Q: What does GGA-PBEsol give for Cl migration by the interstitial mechanism in zinc-blende GaAs (space group F-43m) (path: the lowest for long-range travel, charge -1)?
A: The barrier height for migration is 0.78 eV.

Task: estimate the HSE result for F migration by the vacancy mechanism in monoclinic ZrO2 (space group P21/c) (path: the lowest for long-range travel within one plane, on O's site, paired with a vacancy of O, charge +1) (remark: not checked against measurements).
Answer: barrier height for migration 2.65 eV

Task: estimate the optB86b-vdW on r2SCAN geometries result for iron interstitial migration in Pd₂Si (space group P-62m, hexagonal) (remark: not checked against measurements; the whole cell distorts, so it may depend on the cell's size).
Answer: migration barrier in all three dimensions 2.10 eV and solution energy at the highest saddle point, relative to bulk Fe 3.11 eV

Task: estimate the r²SCAN result for iridium interstitial migration in TiSi₂ (space group Fddd, orthorhombic) (axes a < b < c) (remark: not checked against measurements).
Answer: migration barrier in all three dimensions 1.23 eV and solution energy at the highest saddle point, relative to bulk Ir 2.71 eV

Q: What does RPBE on r2SCAN geometries give for vacancy-mediated migration of tin in Ta₂AlC (space group P6₃/mmc, hexagonal) (on Al's site, paired with a vacancy of Al) (remark: not checked against measurements; activation energies built on it missed their lab check)?
A: The in-plane migration barrier, (001) plane is 0.64 eV and the highest transition-state energy among the impurity hops, referenced to the ground-state impurity–vacancy complex is 0.54 eV.

Q: What does PBEsol on r2SCAN geometries give for migration of the Zn_N–V_N pair in TiTaN₂ (space group I4₁/amd, tetragonal) (an ordered alloy) (remark: not checked against measurements; activation energies built on it missed their lab check)?
A: The activation energy for migration in the [010] direction is 2.74 eV, the upper bound on the barrier to 3D long-range migration, E_m is 2.75 eV and the highest transition-state energy among the impurity hops, referenced to the ground-state impurity–vacancy complex is 1.71 eV.

Q: What does HSE06 on r2SCAN geometries give for nickel interstitial migration in TaN (space group P-62m, hexagonal) (remark: not checked against measurements; a hybrid on so coarse a k-mesh is unreliable in a metal)?
A: The activation energy for migration in the [001] direction is 1.79 eV.

Task: estimate the r²SCAN result for vacancy-mediated migration of beryllium in Ti₂AlC (space group P6₃/mmc, hexagonal) (on Al's site, paired with a vacancy of Al) (remark: not checked against measurements; activation energies built on it missed their lab check).
Answer: in-plane migration barrier, (001) plane 0.88 eV and highest transition-state energy among the impurity hops, referenced to the ground-state impurity–vacancy complex 0.60 eV

Q: What does PBEsol on r2SCAN geometries give for vacancy-mediated migration of lanthanum in RuTi (space group Pm-3m, cubic) (starting from La on Ru's site and a vacancy of Ru, whose lowest pair has La moved to Ti's site) (remark: not checked against measurements; a structure wasn't relaxed in its final electronic state; an upper bound; activation energies built on it missed their lab check)?
A: The migration barrier in all three dimensions is 4.57 eV and the highest transition-state energy among the impurity hops, referenced to the ground-state impurity–vacancy complex is 2.54 eV.

Task: estimate the r²SCAN result for vacancy-mediated migration of bismuth in CuAl₂ (space group I4/mcm, tetragonal) (on Al's site, paired with a vacancy of Al) (remark: not checked against measurements; an upper bound; activation energies built on it missed their lab check).
Answer: activation energy for migration in the [001] direction 1.10 eV, upper bound on the migration barrier within the (110) plane 1.23 eV, upper bound on the barrier to 3D long-range migration, E_m 1.31 eV and highest transition-state energy among the impurity hops, referenced to the ground-state impurity–vacancy complex 0.81 eV

Task: estimate the optB86b-vdW on r2SCAN geometries result for In migration by the vacancy mechanism in OsAl (space group Pm-3m) (on Al's site, paired with a vacancy of Al) (remark: not checked against measurements; an upper bound; activation energies built on it missed their lab check).
Answer: migration barrier in all three dimensions 3.94 eV and highest transition-state energy among the impurity hops, referenced to the ground-state impurity–vacancy complex 3.47 eV

Task: estimate the PBEsol on r2SCAN geometries result for vacancy-mediated migration of bismuth in Ti₅Si₃ (space group P6₃/mcm, hexagonal) (on Ti's site, paired with a vacancy of Ti) (remark: not checked against measurements; activation energies built on it missed their lab check).
Answer: activation energy for migration in the [001] direction 2.49 eV, upper bound on the barrier to 3D long-range migration, E_m 3.50 eV and highest transition-state energy among the impurity hops, referenced to the ground-state impurity–vacancy complex 2.49 eV

Q: What does r²SCAN give for vacancy-mediated migration of indium in ZrSi₂ (space group Cmcm, orthorhombic) (on Si's site, paired with a vacancy of Si, axes c < a < b) (remark: not checked against measurements; activation energies built on it missed their lab check)?
A: The in-plane migration barrier, (010) plane is 1.15 eV, the upper bound on the barrier to 3D long-range migration, E_m is 2.46 eV and the highest transition-state energy among the impurity hops, referenced to the ground-state impurity–vacancy complex is 0.60 eV.

Q: What does DD-r2SCAN give for Sb migration by the interstitial mechanism in rutile SnO2 (space group P42/mnm) (path: the lowest for long-range travel along one line, charge +3) (remark: not checked against measurements)?
A: The barrier height for migration is 1.67 eV, the migration volume (positive if pressure raises the barrier) is -2.8 Å³, the biaxial strain sensitivity of the activation energy for migration, (001) plane, tension positive is 183 meV/% and the dE_m/dε (uniaxial stress ∥ [100], tensile ε > 0) is 36 meV/%.

Q: What does r²SCAN give for vacancy-mediated migration of ruthenium in IrAl (space group Pm-3m, cubic) (on Ir's site, paired with a vacancy of Ir) (remark: not checked against measurements; the ideal crystal is unstable in this method; an upper bound; activation energies built on it missed their lab check)?
A: The migration barrier in all three dimensions is 5.30 eV and the highest transition-state energy among the impurity hops, referenced to the ground-state impurity–vacancy complex is 5.29 eV.

Q: What does RPBE on r2SCAN geometries give for Pd migration by the vacancy mechanism in MoP (space group P-6m2) (on P's site, paired with a vacancy of P) (remark: not checked against measurements; activation energies built on it missed their lab check)?
A: The in-plane migration barrier, (001) plane is 1.61 eV, the upper bound on the barrier to 3D long-range migration, E_m is 3.60 eV and the highest transition-state energy among the impurity hops, referenced to the ground-state impurity–vacancy complex is 1.18 eV.

Task: estimate the optB86b-vdW on r2SCAN geometries result for vacancy-mediated migration of palladium in RhSi (space group Pnma, orthorhombic) (on Rh's site, paired with a vacancy of Rh, axes b < a < c) (remark: not checked against measurements; an upper bound; activation energies built on it missed their lab check).
Answer: activation energy for migration in the [010] direction 2.87 eV, upper bound on the migration barrier within the (001) plane 2.92 eV, upper bound on the barrier to 3D long-range migration, E_m 3.34 eV and highest transition-state energy among the impurity hops, referenced to the ground-state impurity–vacancy complex 2.46 eV

Q: What does PBEsol on r2SCAN geometries give for vacancy-mediated migration of potassium in Au (space group Fm-3m, cubic) (on Au's site, paired with a vacancy of Au) (remark: not checked against measurements)?
A: The migration barrier in all three dimensions is 0.59 eV, the highest transition-state energy among the impurity hops, referenced to the ground-state impurity–vacancy complex is 0.59 eV and the E_b(solute–vacancy), with E_b > 0 for attraction is 0.37 eV.

Task: estimate the r²SCAN result for vacancy-mediated migration of rhenium in MoC (space group P-6m2, hexagonal) (on Mo's site, paired with a vacancy of Mo) (remark: not checked against measurements; a structure wasn't relaxed in its final electronic state; activation energies built on it missed their lab check).
Answer: activation energy for migration in the [001] direction 3.32 eV, upper bound on the barrier to 3D long-range migration, E_m 4.05 eV and highest transition-state energy among the impurity hops, referenced to the ground-state impurity–vacancy complex 3.32 eV

Q: What does PBEsol on r2SCAN geometries give for vacancy-mediated migration of cadmium in NiSi (space group Pnma, orthorhombic) (on Si's site, paired with a vacancy of Si, axes b < a < c) (remark: not checked against measurements; an upper bound; activation energies built on it missed their lab check)?
A: The activation energy for migration in the [010] direction is 1.56 eV, the upper bound on the barrier to 3D long-range migration, E_m is 1.90 eV and the highest transition-state energy among the impurity hops, referenced to the ground-state impurity–vacancy complex is 0.33 eV.

Q: What does GGA-PBEsol give for diffusion of the interstitial N along the coincidence interface of Al3Sc(111) with O-terminated α-quartz SiO2(0001) (matched at 3:4 surface cells, rotated by 30°, SiO2 strained by 1.7% and 1.7%) (remark: the same calculation in r2SCAN missed its lab check; an idealized interface; a lower structure may exist)?
A: The energy barrier to migration along [10-1] is 1.57 eV, the energy barrier to migration along [-12-1] is 1.57 eV, the minimum migration barrier over directions, relative to the bulk value is 0.47 eV and the migration barrier in the easiest direction minus the bulk's, plus the segregation energy is -1.10 eV.

Task: estimate the optB86b-vdW on r2SCAN geometries result for vacancy-mediated migration of potassium in ZrN (space group Fm-3m, cubic) (on Zr's site, paired with a vacancy of Zr) (remark: not checked against measurements; activation energies built on it missed their lab check).
Answer: migration barrier in all three dimensions 4.17 eV and highest transition-state energy among the impurity hops, referenced to the ground-state impurity–vacancy complex 2.49 eV

Task: estimate the PBEsol on r2SCAN geometries result for vacancy-mediated migration of gold in NbN (space group P-6m2, hexagonal) (on N's site, paired with a vacancy of N) (remark: not checked against measurements; activation energies built on it missed their lab check).
Answer: in-plane migration barrier, (001) plane 3.27 eV, upper bound on the barrier to 3D long-range migration, E_m 4.24 eV and highest transition-state energy among the impurity hops, referenced to the ground-state impurity–vacancy complex 1.53 eV

Q: What does RPBE on r2SCAN geometries give for cadmium interstitial migration in Nb₄N₃ (space group I4/mmm, tetragonal) (remark: not checked against measurements)?
A: The in-plane migration barrier, (001) plane is 2.83 eV, the upper bound on the barrier to 3D long-range migration, E_m is 3.75 eV and the solution energy at the highest saddle point, relative to bulk Cd is 9.84 eV.

Q: What does PBEsol on r2SCAN geometries give for vacancy-mediated migration of osmium in MoSi₂ (space group I4/mmm, tetragonal) (on Mo's site, paired with a vacancy of Mo) (remark: not checked against measurements; an upper bound; activation energies built on it missed their lab check)?
A: The in-plane migration barrier, (001) plane is 6.29 eV, the upper bound on the barrier to 3D long-range migration, E_m is 8.51 eV and the highest transition-state energy among the impurity hops, referenced to the ground-state impurity–vacancy complex is 5.63 eV.

Task: estimate the RPBE on r2SCAN geometries result for vacancy-mediated migration of magnesium in HfN (space group Fm-3m, cubic) (on Hf's site, paired with a vacancy of Hf) (remark: not checked against measurements; activation energies built on it missed their lab check).
Answer: migration barrier in all three dimensions 4.10 eV and highest transition-state energy among the impurity hops, referenced to the ground-state impurity–vacancy complex 2.22 eV

Q: What does GGA-PBEsol give for Li migration by the vacancy mechanism in MgO (space group Fm-3m) (path: the lowest for long-range travel, on Mg's site, paired with a vacancy of Mg, charge -3) (remark: the pair may not be bound; not checked against measurements)?
A: The barrier height for migration is 1.38 eV.

Task: estimate the r²SCAN result for vacancy-mediated migration of rhodium in Ta₂N (space group P-31m, trigonal) (on Ta's site, paired with a vacancy of Ta) (remark: not checked against measurements; activation energies built on it missed their lab check).
Answer: in-plane migration barrier, (001) plane 3.24 eV, upper bound on the barrier to 3D long-range migration, E_m 3.84 eV and highest transition-state energy among the impurity hops, referenced to the ground-state impurity–vacancy complex 1.71 eV

Q: What does optB86b-vdW on r2SCAN geometries give for Sc migration by the vacancy mechanism in RhAl (space group Pm-3m) (on Rh's site, paired with a vacancy of Rh) (remark: not checked against measurements; an upper bound; activation energies built on it missed their lab check)?
A: The migration barrier in all three dimensions is 3.57 eV and the highest transition-state energy among the impurity hops, referenced to the ground-state impurity–vacancy complex is 1.80 eV.

Task: estimate the r²SCAN result for diffusion of the interstitial C along the Σ11 (113)[1-10] symmetric tilt grain boundary in fluorite CoSi2 (remark: not checked against measurements).
Answer: energy barrier to migration along [1-10] 1.23 eV and energy barrier to migration along [33-2] 2.41 eV

Task: estimate the RPBE on r2SCAN geometries result for vacancy-mediated migration of chromium in HfC (space group Fm-3m, cubic) (on Hf's site, paired with a vacancy of Hf) (remark: not checked against measurements; a lower path may be missing; activation energies built on it missed their lab check).
Answer: migration barrier in all three dimensions 4.86 eV and highest transition-state energy among the impurity hops, referenced to the ground-state impurity–vacancy complex 4.45 eV

Q: What does optB86b-vdW on r2SCAN geometries give for migration of the Rh_N–V_N pair in TiAlN₂ (space group I4₁/amd, tetragonal) (an ordered alloy) (remark: not checked against measurements; activation energies built on it missed their lab check)?
A: The migration barrier in all three dimensions is 3.60 eV and the highest transition-state energy among the impurity hops, referenced to the ground-state impurity–vacancy complex is 0.96 eV.